Crystal	Space group	Case	experimental value	Method	Remark	Energy of formation [eV per atom]
sinoite (N₂OSi₂)	-	-	formation enthalpy = -887.5 kJ/mol (sinoite, 298.15 K)	MACE-MPA-0 (machine-learned potential)	-	-1.74
r-BN	R3m	sheet, 1 layer	-	rVV10	doubtful: it includes the strain energy of another functional's geometry	-1.26
AlGaN₄Sc₂	No. 156	-	-	PET-MAD-S 1.6 (machine-learned potential)	-	-1.48
ThGeO4	I41/amd	-	-	DFT-PBEsol	-	-2.84